DFT results

[r²SCAN] Ti4Ru5Ga [#123]: near-Fermi-level density of states (DOS, window half-width ≈ 0.2 eV) = 0.243 states/eV per atom
[HSE03] TiCu2Ga [Fm-3m], (110) surface, 6.3 Å film: near-Fermi-level density of states (DOS, window half-width ≈ 0.2 eV) = 0.554 states/eV per atom
[r²SCAN+SOC] Y2C [P-3m1], (11-20) surface, 3.5 Å film (remark: doubtful): near-Fermi-level density of states (DOS, window half-width ≈ 0.2 eV) = 1.047 states/eV per atom
[HSE] Y6FeSn2 [#189], (10-10) face, 13.9 Å film: near-Fermi-level density of states (DOS, window half-width ≈ 0.2 eV) = 0.423 states/eV per atom, spin polarisation in the vicinity of the Fermi level = 29.79 %, largest on-site spin moment = 2.955 μ_B
[mBEEF] RuRhPtAl3 [#38]: near-Fermi-level density of states (DOS, window half-width ≈ 0.2 eV) = 0.205 states/eV per atom
[HISS] Ti4N3 [I4/mmm]: near-Fermi-level density of states (DOS, window half-width ≈ 0.2 eV) = 0.366 states/eV per atom
[GGA-PBEsol] Au8ZnAl2 [#2], (001) face, 6.6 Å film: near-Fermi-level density of states (DOS, window half-width ≈ 0.2 eV) = 0.325 states/eV per atom
[GGA-PBEsol] IrBi2 [#12], (001) face, 11.4 Å film: near-Fermi-level density of states (DOS, window half-width ≈ 0.2 eV) = 0.533 states/eV per atom
[HISS] Li2CuSn2, (001)-oriented slab, about 10 Å thick, with Zn for the outermost Li (remark: doubtful): near-Fermi-level density of states (DOS, window half-width ≈ 0.2 eV) = 0.417 states/eV per atom
[GGA-PBEsol] TiRu5Si4 [#123], (110) face, 8.3 Å film: near-Fermi-level density of states (DOS, window half-width ≈ 0.2 eV) = 0.469 states/eV per atom
[PBEsol+SOC] AlB2-type uranium diboride, (11-20) face, 10.7 Å film: near-Fermi-level density of states (DOS, window half-width ≈ 0.2 eV) = 1.454 states/eV per atom
[SCAN+rVV10] MgSc3In2 [P4/mmm], (110) surface, 5.0 Å film: near-Fermi-level density of states (DOS, window half-width ≈ 0.2 eV) = 1.098 states/eV per atom
[r²SCAN] Ag9Cu [#83]: near-Fermi-level density of states (DOS, window half-width ≈ 0.2 eV) = 0.261 states/eV per atom
[r²SCAN] MgLaSn [#129], (100) face, 13.8 Å film: near-Fermi-level density of states (DOS, window half-width ≈ 0.2 eV) = 0.761 states/eV per atom
[LDA] CaYS2 [#123], (110) face, 5.5 Å film: near-Fermi-level density of states (DOS, window half-width ≈ 0.2 eV) = 0.353 states/eV per atom
[r²SCAN] Sr4AuGa [P4/mmm], (101) surface, 11.1 Å film: near-Fermi-level density of states (DOS, window half-width ≈ 0.2 eV) = 1.010 states/eV per atom